Computed values

gaseous Ni(C2H5)Cl2I by ωB97X-D3(BJ) (remark: spin-contaminated; a ground state's spin is unsure; a species has a lower, rearranged form) => permanent dipole moment 3.12 D
gaseous Fe(hfac)2(thf)2, from the crystal with space group Pna21, 8 formula units per primitive cell by rev-vdW-DF2 => total dipole moment 1.29 D, Fe-O bond length (avg.) 2.052 Å
gaseous Fe(C12H28N2)Cl2 (C12H28N2 has SMILES CN(CCN(C)C(C)(C)C)C(C)(C)C), corresponding to the crystal of space group C2/c with a primitive cell of 2 formula units by rev-vdW-DF2 => total dipole moment 8.00 D, Fe-Cl bond length (avg.) 2.203 Å, Fe-N bond length (avg.) 2.233 Å
gaseous IrH(CH3O)(hfac)(CO), hfac: hexafluoroacetylacetonate by ωB97X-D3(BJ) => permanent dipole moment 1.39 D
gaseous Rh(CH3O)2F4 by ωB97X-D3(BJ) => permanent dipole moment 3.22 D
gaseous Fe(C6H4NS)(C5H5), from the crystal with space group Pnma, 4 formula units per primitive cell by rev-vdW-DF2 => total dipole moment 4.29 D, harmonic frequency of the softest vibrational mode 37 1/cm, Fe-C bond length (avg.) 2.033 Å
gaseous Ru(C11H19Si)2 (C11H19Si has SMILES CC1(C)C=C[C-]([Si](C)(C)C)C=C1), corresponding to a hypothetical crystal of space group P21/c with a primitive cell of 8 formula units, packed as in the Fe analogue by rev-vdW-DF2 => total dipole moment 1.24 D, Ru-C bond length (avg.) 2.207 Å